Computed values

## Y₂PbSnO₆ (R3̄)
PET-MAD-S 1.6 (machine-learned potential) results
cell volume per atom: 15.4 A^3/atom

## Y2Sc2AlN5 (R3m)
r2SCAN results
CBM effective mass: 0.27 m_e